Calculated properties

zinc-blende SiGe (F-43m), vacancy of Ge, an ordered alloy, charge -1, spin 1/2, about Cs symmetry, nucleus: Ge with 4 Si at 2.40 to 2.46 Å, 2.46 Å from the atom with the most spin
functional: HSE06 hybrid DFT
remark: a lower, rearranged state exists; the state is in doubt; the ground state is unsure
N↑ − N↓ in the atom's Voronoi cell: 0.055 electrons
site-projected net spin of s character (PAW sphere): 0.006 electrons
site-projected net spin of p character (PAW sphere): 0.024 electrons
d-orbital spin population in the atom's PAW sphere: 0.003 electrons

m-hafnium dioxide, B in an interstitial position (B_i), charge 0, spin 1/2, about C1 symmetry, nucleus: O with 1 B at 1.50 Å and 3 Hf at 2.11 to 2.35 Å, 1.5 Å from the atom with the most spin
functional: r2SCAN on HSE06 geometries
remark: this charge is never the stable one
N↑ − N↓ in the atom's Voronoi cell: 0.073 electrons

4H-carborundum, vacancy–As defect pair (V_C–As_Si), 4H polytype, charge +2, spin 1/2, on the hexagonal site of C and the hexagonal site of Si, about C3v symmetry, nucleus: Si with 4 C at 1.87 to 1.93 Å, 5.33 Å from the atom with the most spin, mean of 6 alike
functional: r2SCAN on HSE06 geometries
N↑ − N↓ in the atom's Voronoi cell: 0.002 electrons

diamond cubic Si (Fd-3m), Ge on Si's site next to interstitial C, charge +1, spin 1/2, about Cs symmetry, nucleus: Si with 4 Si at 2.34 to 2.36 Å, 3.31 Å from the atom with the most spin, mean of 2 alike
functional: PBEsol on HSE06 geometries
remark: sensitive to the k-mesh
N↑ − N↓ in the atom's Voronoi cell: 0.024 electrons

alpha-quartz silicon dioxide, Nb incorporated on the Si sublattice (Nb_Si), charge -1, spin 1, about C2 symmetry, nucleus: Si with 4 O at 1.58 to 1.63 Å, 3.17 Å from the atom with the most spin, mean of 2 alike
functional: r2SCAN on HSE06 geometries
N↑ − N↓ in the atom's Voronoi cell: 0.003 electrons

alpha-aluminium oxide (R-3c, #167), P incorporated on the Al sublattice (P_Al), charge -1, spin 1/2, about C3 symmetry, nucleus: P with 3 O at 1.88 to 1.90 Å, part of the defect and with the most spin
functional: DD-PBE0 on HSE06 geometries
N↑ − N↓ in the atom's Voronoi cell: 0.686 electrons

beta-gallia, Cr incorporated on the Ga sublattice (Cr_Ga), charge +2, spin 1/2, on the Ga site with 4 O at a mean 1.84 Å, about Cs symmetry, nucleus: Cr with 4 O at 1.67 to 1.71 Å, part of the defect and with the most spin
functional: PBEsol on HSE06 geometries
N↑ − N↓ in the atom's Voronoi cell: 0.889 electrons

anatase titania (I4_1/amd, #141), Fe incorporated on the Ti sublattice (Fe_Ti), charge +1, spin 3/2, about D2d symmetry, nucleus: Ti with 6 O at 1.91 to 2.01 Å, 3.8 Å from the atom with the most spin, mean of 4 alike
functional: PBEsol on HSE06 geometries
remark: a lower, rearranged state exists
N↑ − N↓ in the atom's Voronoi cell: 0.005 electrons

hafnium zirconate (HfZrO4) (Pc, #7), Si incorporated on the Hf sublattice (Si_Hf), polar orthorhombic phase, Hf and Zr in alternate (001) planes, charge +1, spin 1/2, about C1 symmetry, nucleus: Hf with 7 O at 2.04 to 2.22 Å, 2.04 Å from the atom with the most spin
functional: DD-PBE0 on HSE06 geometries
N↑ − N↓ in the atom's Voronoi cell: -0.017 electrons

disilicon dinitride oxide (Si2N2O) (Cmc2_1, #36), Sb incorporated on the Si sublattice (Sb_Si), charge 0, spin 1/2, about C1 symmetry, nucleus: Si with 1 O at 1.60 Å and 3 N at 1.69 to 1.75 Å, 3.07 Å from the atom with the most spin
functional: HSE06 hybrid DFT
N↑ − N↓ in the atom's Voronoi cell: 0.009 electrons
site-projected net spin of s character (PAW sphere): -0.001 electrons
site-projected net spin of p character (PAW sphere): 0.002 electrons
d-orbital spin population in the atom's PAW sphere: 0.004 electrons

m-zirconium oxide, Ti incorporated on the Zr sublattice (Ti_Zr), charge -2, spin 1, about C1 symmetry, nucleus: Zr with 7 O at 1.98 to 2.32 Å, 3.93 Å from the atom with the most spin
functional: r2SCAN on HSE06 geometries
N↑ − N↓ in the atom's Voronoi cell: 0.025 electrons

beta-Si3N4 (P63/m), Ti on Si's site, charge -2, spin 1, about Cs symmetry, nucleus: Si with 4 N at 1.64 to 1.74 Å, 3.17 Å from the atom with the most spin
functional: r2SCAN on HSE06 geometries
N↑ − N↓ in the atom's Voronoi cell: 0.012 electrons

aluminium nitride (AlN), N-on-Al antisite (N_Al), charge +3, spin 1/2, about Cs symmetry, nucleus: Al with 4 N at 1.88 to 1.91 Å, 4.77 Å from the atom with the most spin, mean of 2 alike
functional: r2SCAN on HSE06 geometries
N↑ − N↓ in the atom's Voronoi cell: 0.001 electrons

tetragonal rutile stannic oxide, Si incorporated on the Sn sublattice (Si_Sn), charge +1, spin 1/2, about C2v symmetry, nucleus: Sn with 6 O at 2.06 to 2.11 Å, 4.85 Å from the atom with the most spin
functional: HSE06 hybrid DFT
N↑ − N↓ in the atom's Voronoi cell: 0.000 electrons

zinc-blende GaAs (F-43m), O on As's site next to a vacancy of Ga, charge -1, spin 1/2, about Cs symmetry, nucleus: Ga with 4 As at 2.46 to 2.50 Å, 2.47 Å from the atom with the most spin, mean of 2 alike
functional: DD-PBE0 on HSE06 geometries
N↑ − N↓ in the atom's Voronoi cell: 0.034 electrons